DFT results

Formula & Space group & Theory & Bulk modulus [GPa] & lab value \\
\hline
Ru6Ge2Si & P-6 & PBEsol & 246 & - \\
ZnCuNiMg & F$\bar{4}$3m, No. 216 & HSE06 & 102 & - \\
V2Tl & I4/mmm & PBEsol & 145 & - \\
Ag2CdSiTe4 & I-42m & PBEsol & 48 & - \\
Al$_{3}$TaTi$_{2}$ & Pmmm, No. 47 & PBEsol & 135 & - \\
AuPAs & P3m1, No. 156 & PBEsol & 116 & - \\
Sn2PdTeS4Se & P1 & rVV10 & 37 & - \\
YLaLi$_{2}$Se$_{4}$ & P2/m, No. 10 & PBEsol & 43 & - \\
IrPTe & P213 & PET-OMat-S (machine-learned potential) & 158 & - \\
ordered ZnSe$_{0.125}$Te$_{0.875}$ & P3m1, No. 156 & PET-OMAD-S (machine-learned potential) & 50 & - \\
ZnCd3Te4 & Pmm2 & PET-MAD-S 1.6 (machine-learned potential) & 40 & - \\
Ca2AgAuO4 & C2/m & HSE06 & 101 & - \\
AgCo$_{3}$Ca$_{2}$ & R$\bar{3}$m, No. 166 & PBEsol & 92 & - \\
Mg3In2O6 & R3m & PET-MAD-S 1.6 (machine-learned potential) & 134 & - \\
Sc$_{3}$AsS$_{2}$ & P$\bar{3}$m1, No. 164 & PBEsol & 102 & - \\
Sr$_{3}$OS$_{2}$ & P$\bar{3}$m1, No. 164 & SevenNet-l3i5 (machine-learned potential) & 55 & - \\
Al$_{2}$RuTi & F$\bar{4}$3m, No. 216 & PET-MAD-S 1.6 (machine-learned potential) & 164 & - \\
Ti$_{3}$Zr$_{2}$HfN$_{6}$ & C2/m, No. 12 & PET-OMat-S (machine-learned potential) & 249 & - \\
BaPH & R3m, No. 160 & PET-MAD-S 1.6 (machine-learned potential) & 36 & - \\
NaKSbH & P3m1, No. 156 & PBEsol & 15 & - \\
ordered Ba$_{0.5}$Ca$_{0.5}$Cu$_{2}$In & Pmm2, No. 25 & PBEsol & 53 & - \\
VWAgPt & Pmmm & HSE06 & 237 & - \\
ordered CdSiP$_{0.5}$As$_{1.5}$ & C2, No. 5 & SG4 & 72 & - \\
WCaO$_{4}$ & I4$_{1}$/a, No. 88 & PBEsol & 82 & bulk modulus 78 GPa \\
CsAgO2 & Pmmm & N12 & 40 & - \\
Ga$_{2}$AlAg$_{3}$Se$_{6}$ & C2, No. 5 & SevenNet-0 (machine-learned potential) & 47 & - \\
MgCdSe2 & Cm & PET-OMAD-S (machine-learned potential) & 47 & - \\
Y2ZrNiCu2Al3 & Amm2 & SevenNet-l3i5 (machine-learned potential) & 89 & - \\
Pb & Fm-3m & PET-OMAD-S (machine-learned potential) & 39 & bulk modulus 43 GPa (300 K) \\
ordered In$_{0.5}$Al$_{0.25}$Ga$_{0.25}$S & I$\bar{4}$2m, No. 121 & HSE06 & 37 & - \\
Zn$_{3}$MgCd$_{2}$Se$_{6}$ & P1, No. 1 & MACE-MPA-0 (machine-learned potential) & 48 & - \\
IrHfLiSi & F$\bar{4}$3m, No. 216 & PBEsol & 176 & - \\